First-principles data

compound & case & method & remark & stable charge with the Fermi level at the VBM of Si [e] & stable charge with the Fermi level at the CBM of Si [e] \\
\hline
regular Si-Si bond with added OH near the interface of Si4O5N2 on Si(001) & Si side of interface 1, d = 1.0 Å & TASK & one site in one model; shallow levels aren't counted; a lower structure may be missing; the defect moves or rebonds away from this site & 1 & -1 \\
N on Si's site near the interface of SiO2 on Si(001) & 2.9 Å into the Si from interface 2, at a site bonded to 4 Si & TASK & one site in one model; shallow levels aren't counted & 0.00 & -1 \\